DFT results

compound & symmetry & case & theory & remark & result \\
\hline
C2 Ge1 Si2 Sn1 & No. 44 & +1% strain along the [010] axis, no transverse cell relaxation & PBEsol & - & mean distance to the nearest neighbour 2.050 Å; shortest distance from Ge to its first shell of neighbours 2.472 Å; longest distance from Ge to its first shell of neighbours 2.472 Å \\
AgZn3 & P-6m2 & +3.6% biaxial strain in the (0001) plane, other dimensions held & r2SCAN & doubtful & density of states within about 0.2 eV of the Fermi level 0.226 states/eV per atom; mean Fermi velocity 11.69 10⁵ m/s; energy relative to the unstrained cell 24.27 meV/atom \\
Ge1 Hf1 O6 Sr2 & No. 225 & - & revPBE & - & theoretical smallest direct gap 4.016 eV \\
Bi2 Cl2 O1 Te1 & No. 115 & - & SevenNet-l3i5 (machine-learned potential) & - & formation energy -0.43 eV per atom \\